When InSeS in #14 is calculated with DD-RSH-CAM with spin-orbit coupling, the calculated VBM–CBM gap is 1.64 eV. We ran r2SCAN meta-GGA on Zr5Ge2 in #15 and found that its DFT-r2SCAN adsorption energy of atomic hydrogen is -1.23 eV. When ordered Hf0.25Zr0.75O2 in #1 is calculated with evGW0 from r2SCAN, the minimum vertical QP gap in eigenvalue-only self-consistent GW with fixed W (evGW0) is 6.35 eV. We ran r2SCAN+rVV10 on Ga7Sr2Ge in #115 and found that its calculated VBM–CBM gap is 0.00 eV. We ran r2SCAN meta-GGA on a neutral nitrogen monovacancy (V(N)) in Zr2LiN3 in #63 and found that its change in net magnetic moment per vacancy is 0.00 μB. When Cs8Mg3Cd(SeO4)8·24H2O in #2 is calculated with HSE06 hybrid DFT, the calculated E_g (with SOC) is 6.10 eV. We ran HSE06 hybrid DFT on WBa3N4 in #61 and found that its calculated VBM–CBM gap is 2.94 eV. We ran r2SCAN meta-GGA on L12-ordered Pd3Ni and found that its mass density is 11.20 g/cm^3, its energy above the lowest-energy combination of other phases is 51 meV atom⁻¹, its atomization energy per atom is 4.21 eV atom⁻¹ and its DOS at E_F is 1.29 per eV per atom. We ran r2SCAN meta-GGA on the W3Zr2Si4 (100) surface in #62 and found that its surface formation energy is 2.10 J/m². When δ′-SrSiO3 is calculated with r2SCAN+rVV10, the elongation of the Wulff shape is 1.07, the degree of flatness of the equilibrium particle shape is 1.023, the area fraction of the dominant facet family in the Wulff shape is 28 %, the ⟨γ⟩_Wulff is 1.05 J/m², the E_form (5 nm NP) is -3.182 eV atom⁻¹ and the equilibrium crystal shape (ECS) sphericity Ψ is 0.92. We ran r2SCAN+rVV10 on GaInHgSe4 in #82 and found that its magnetic moment per atom is 0.00 μB per atom. When Hg2MgSe3 in #9 is calculated with HSE06 hybrid DFT, the calculated E_g^dir is 1.05 eV and the calculated E_g (with SOC) is 0.93 eV.